Computed values

AM05 gives Sc₃Mn₃Sn₂ in #187 a volume per atom of 18.1 A^3/atom.

LDA gives Cu₂Cd₂N in #123 a volume per atom of 14.8 A^3/atom.